Computed values

dried non-crystalline SiO2 featuring exposed, strained Si sites and free OH groups at an areal density of 1.4 nm⁻², reaction SiH3Me → SiH2Me* + H* (opening one of the surface's Si-O bonds; SiH3Me = methylsilane), lateral cell area 1.45 nm², under 10 Pa of gas by transition-state theory on ωB97M-V//r²SCAN+rVV10 (remark: r2SCAN+rVV10 missed its lab check on sticking probabilities; one patch of a glass that a learned potential made; the product can fall back, so it assumes a further step that takes 1 s; the slab has a lower form) → log10(net TOF / s⁻¹) at 150 °C, without competing reactions 0.2, log10(net TOF / s⁻¹) at 250 °C, without competing reactions 0.2, log10(net TOF / s⁻¹) at 350 °C, without competing reactions 0.1, log10(net TOF / s⁻¹) at 450 °C, without competing reactions -0.9